- pair of neutral Cs and Re atoms in vacuum, lowest electronic state found, positive if the Re end is positive: scalar-relativistic r2SCAN μ at 2.6 Å separation -6.87 D, μ at 2.8 Å separation -7.29 D, μ at 3 Å separation -7.74 D
- pair of neutral B and W atoms in vacuum, lowest electronic state found, positive if the W end is positive: scalar-relativistic r2SCAN μ at 0.45 Å separation 1.30 D, μ at 0.5 Å separation 1.45 D, μ at 0.6 Å separation 1.98 D, μ at 0.7 Å separation 2.53 D, μ at 0.8 Å separation -0.17 D, μ at 0.9 Å separation -0.24 D
- gaseous SiCl3(hfac), hfac: hexafluoroacetylacetonato: PBE0-D3(BJ) total dipole moment 0.97 D, HOMO energy, E$_{HOMO}$ -8.72 eV, theoretical HOMO-LUMO energy gap 5.58 eV, zero-point vibrational energy 192.7 kJ/mol, S°_298 575 J/(mol K), harmonic ν̃ of the most intense IR band 1244 cm-1
- gaseous ReOF3, name: trifluorooxorhenium: ωB97M-V without VV10//ωB97X-D3(BJ) permanent electric dipole moment 1.25 D